Computed values

Zn₂AuBa (#160)
functional: HSE06
minimum optical phonon frequency ω_min at the Γ point (imaginary modes negative): 50.27 cm⁻¹

SiTe2 (Ibam)
functional: r2SCAN+D3(BJ)
remark: without LO-TO splitting
maximum zone-center phonon frequency (no LO-TO splitting): 413 cm⁻¹

Zn₅MgS₂Se₂Te₂ (#5)
functional: MACE-MPA-0 (machine-learned potential)
formation energy per atom: -0.73 eV atom⁻¹

SrLaAgIn (F-43m)
functional: MACE-MPA-0 (machine-learned potential)
Voigt–Reuss–Hill shear modulus: 19.19 GPa
Hill-averaged Young's modulus: 49.30 GPa
C11: 54.49 GPa
C12: 29.97 GPa
C44: 25.91 GPa
νH: 0.285

AlGa₂B₂P₅ (#8), constrained to the Ga₂AlB₂As₅ lattice
functional: MACE-MPA-0 (machine-learned potential)
minimum optical phonon frequency ω_min at the Γ point (imaginary modes negative): 93.35 cm⁻¹

AlCo₃Mn₂ (#65), under biaxial strain of +1.5% in the (100) plane
functional: r2SCAN
average DOS within approximately ±0.2 eV of the Fermi level: 0.469 states/eV per atom
spin polarisation in the vicinity of the Fermi level: 46.50 %
maximum atom-resolved spin moment: 3.058 μB
ΔE vs. the undeformed cell: 6.679 meV atom⁻¹
half-trace of the in-plane stress tensor (compression negative): 5.968 GPa

Ca₄Po₃Te (#221)
functional: r2SCAN+D3(BJ)-ATM
remark: without LO-TO splitting
maximum zone-center phonon frequency (no LO-TO splitting): 165 cm⁻¹

In₂Ba₃O₆ (#139), under biaxial strain of +2% in the (110) plane
functional: r2SCAN
ΔE vs. the undeformed cell: 8.347 meV atom⁻¹
half-trace of the in-plane stress tensor (compression negative): 3.731 GPa

YNiB2 (Amm2)
functional: r2SCAN
remark: without LO-TO splitting
maximum zone-center phonon frequency (no LO-TO splitting): 1022 cm⁻¹

Mg₂Ca₂Sr₂SbAsP₂ (#8)
functional: r2SCAN
formation energy per atom: -1.23 eV atom⁻¹

WMoO₃ (#161)
functional: vdW-DF2
remark: doubtful: it includes the strain energy of another functional's geometry
formation energy per atom: -1.94 eV atom⁻¹

PbS₂ (lead(IV) sulfide) (#58)
functional: PET-MAD-S 1.6 (machine-learned potential)
volume per atom: 28.0 Å^3/atom

CoNiGe₂Si₂ (#160)
functional: PBEsol
C33: 242.6 GPa
C44: 56.01 GPa
orientationally averaged unscreened plasma frequency: 5.280 eV
Drude ħω_p (ab-plane component): 5.281 eV
free-carrier plasma energy in the c direction: 5.277 eV
direction-averaged ρλ: 15.73 10⁻¹⁶ Ω m²

Hg₅SSeTe₃ (#160), uniaxial strain ε = -1% along [0001]
functional: SevenNet-l3i5 (machine-learned potential)
minimum optical phonon frequency ω_min at the Γ point (imaginary modes negative): 12.70 cm⁻¹

InCuSiTe₄ (#82)
functional: MACE-MPA-0 (machine-learned potential)
formation energy per atom: -0.21 eV atom⁻¹

CoLuPO (#129), under biaxial strain of +1.5% in the (001) plane
functional: PBEsol
volume per atom: 13.6 Å^3/atom

AuRb₂F (#166)
functional: PBEsol
B0: 18 GPa

HfCrAs₂ (#164)
functional: HSE06
average DOS within approximately ±0.4 eV of the Fermi level: 0.331 states/eV per atom
maximum atom-resolved spin moment: 3.393 μB

hexagonal SnMn₃ (#194)
functional: HSEsol
net magnetic moment μ: 3.14 Bohr magnetons per atom

Ti₂CGe MAX phase, under biaxial strain of +1% in the (10-10) plane
functional: r2SCAN
dimensionless electron–phonon coupling λel-ph: 0.380
electron mean free path (EMFP) at room temperature: 7.014 nm

Al₄Cu₃Ru (#65)
functional: PBEsol
remark: without LO-TO splitting
maximum zone-center phonon frequency (no LO-TO splitting): 387 cm⁻¹

hexagonal cadmium selenide
functional: SCAN+rVV10
calculated bandgap: 0.94 eV
lab value: band gap 1.74 eV (hexagonal)

AlAuNi₂ (#123)
functional: r2SCAN
remark: doubtful: the average over energy may be far from the value at the Fermi level itself, and can even change the other way
average DOS within approximately ±0.2 eV of the Fermi level: 0.388 states/eV per atom

Ir₂VNbO₈ (#71)
functional: TM
net magnetic moment μ: 0.08 Bohr magnetons per atom